DFT results

r2SCAN meta-GGA run on cubic platinum dialuminide (PtAl2) in Fm-3m, cubic, vacancy-mediated bismuth diffusion, Al-site substitutional–vacancy pair, vacancy also on the Al site (remark: this method missed its lab check) finished: extrinsic diffusion activation energy (fixed vacancy concentration) = 0.53 eV